DFT results

B-niobia, interstitial chlorine atom by r2SCAN with HSE06 band edges (remark: a lower state may be missing) => zero-phonon line for hole capture in charge state -1 2.25 eV, Franck–Condon shift for hole capture at charge -1 1.15 eV, mean phonon energy of the q → q + 1 hole-capture transition with q = -1 34 meV, classical activation barrier to radiationless hole capture at a centre of charge -1 0.26 eV, emission FWHM at room temperature for hole capture in charge state -1 0.61 eV
Mo in place of one Si atom 3.0 Å below the Co/Si-terminated CoSi(100) surface by BEEF-vdW on rescaled rev-vdW-DF2 geometries (remark: the same calculation in rev-vdW-DF2 missed its lab check on pure metals) => segregation energy relative to the equivalent site 4.4 Å below the surface (negative if this site is favored) -0.04 eV
OH-terminated amorphous Al2O3 (7.2 OH nm⁻²), reaction O-H* + WCl5 → O-WCl4* + HCl, 1.11 nm² cell, gas at 10 Pa by transition-state theory on HSE06-D3(BJ)//r2SCAN+rVV10 (remark: r2SCAN+rVV10 missed its lab check on sticking probabilities; a lower path may exist; includes a surface proton's move; one patch of a glass that a learned potential made; the adsorbed molecule has a nearly broken bond; the slab has a lower form; with estimated vibrations) => log10 of the site-normalized net reaction rate in s⁻¹ at 150 °C, with competing channels neglected 3.0, log10 of the site-normalized net reaction rate in s⁻¹ at 250 °C, with competing channels neglected 4.0, log10 of the site-normalized net reaction rate in s⁻¹ at 350 °C, with competing channels neglected 4.0, log10 of the site-normalized net reaction rate in s⁻¹ at 450 °C, with competing channels neglected 4.0
clean Cu(111) surface, reaction HfCp(NMe2)3 → C11H22HfN3* + H* (by C-H scission; HfCp(NMe2)3 = (cyclopentadienyl)tris(dimethylamido)hafnium) at a full inhibitor layer of butanethiol (bound by BuSH → C4H9S* + ½ H2; 6.1 per nm²), 1.48 nm² cell, gas at 10 Pa by transition-state theory on r2SCAN+rVV10 (remark: not checked against measurements; a surface atom is drawn up, over an unknown barrier; from a constrained structure, not a true saddle; with estimated vibrations) => log10(A / s⁻¹) for the reaction from the adsorbed state at 250 °C 12.7, base-10 logarithm of the unimolecular rate constant from the adsorbed state in s⁻¹ at 250 °C -29.1